crystal & system & functional & remark & result \\
\hline
amorphous indium gallium zinc oxide with an atomic ratio of In:Ga:Zn = 2:1:1 & O atom (bonded to 4 In at 2.10 to 2.28 Å), quenched, defect-free, sample ID 4 & HSE06 on r2SCAN geometries & such values missed their lab check; a learned potential made the glass & quadrupole coupling C_Q of ¹⁷O 3.92 MHz \\
InGaZnO$_4$ in the amorphous state & O atom (bonded to 2 In and 2 Ga; 3.88 Å from the defect) at interstitial H (charge -1; as H on metal; nearest metals In at 1.8 Å, Zn at 2.0 Å, Ga at 2.9 Å, Ga at 3.0 Å and Ga at 3.2 Å) & r2SCAN & such values missed their lab check; a learned potential made the glass; usually not the lowest form at this charge; includes a lasting rearrangement of the glass & quadrupole coupling C_Q of ¹⁷O 2.40 MHz; field-gradient asymmetry η 0.49 \\
amorphous indium gallium zinc oxide with an atomic ratio of In:Ga:Zn = 4:2:3 & O atom (bonded to 2 In and 1 Ga; 2.91 Å from the defect) at interstitial H (charge -1; as a hydroxyl; nearest metals Zn at 2.4 Å, Zn at 2.6 Å, Ga at 2.7 Å, In at 2.8 Å and In at 2.8 Å) & LAK on r2SCAN geometries & such values missed their lab check; a learned potential made the glass; metals trap two of the electrons, and in HSE06 such forms are almost never as stable as charge +1 & quadrupole coupling C_Q of ¹⁷O 4.33 MHz \\
In$_2$O$_3$ in the amorphous state & O atom (bonded to 4 In at 2.09 to 2.35 Å), quenched, defect-free, sample ID 3 & r2SCAN & such values missed their lab check; a learned potential made the glass & quadrupole coupling C_Q of ¹⁷O -3.68 MHz; field-gradient asymmetry η 0.55 \\
amorphous indium gallium zinc oxide with an atomic ratio of In:Ga:Zn = 3:1:2 & O atom (bonded to 1 In, 1 Ga and 2 Zn; 2.99 Å from the defect) at an O vacancy (charge 0; the missing O was bonded to 2 In and 2 Zn; nearest metals Zn at 1.7 Å, In at 2.0 Å, Zn at 2.3 Å, In at 2.5 Å and In at 3.2 Å) & HSE06 on r2SCAN geometries & such values missed their lab check; a learned potential made the glass; it may ionize in a larger cell & quadrupole coupling C_Q of ¹⁷O -3.19 MHz \\
amorphous indium gallium zinc oxide with an atomic ratio of In:Ga:Zn = 4:1:1 & O atom (bonded to 2 In and 1 Ga at 1.86 to 2.20 Å), quenched, defect-free, sample ID 4 & r2SCAN & such values missed their lab check; a learned potential made the glass; the sign means little, as η is near 1 & quadrupole coupling C_Q of ¹⁷O -5.42 MHz; field-gradient asymmetry η 0.92 \\
amorphous indium gallium zinc oxide with an atomic ratio of In:Ga:Zn = 2:2:1 & O atom (bonded to 2 In and 1 Ga; 3.18 Å from the defect) at interstitial H (charge +1; as a hydroxyl; nearest metals Zn at 2.4 Å, Zn at 2.4 Å, In at 2.7 Å, In at 3.4 Å and Ga at 3.5 Å) & HSE06 on r2SCAN geometries & such values missed their lab check; a learned potential made the glass & quadrupole coupling C_Q of ¹⁷O 4.68 MHz \\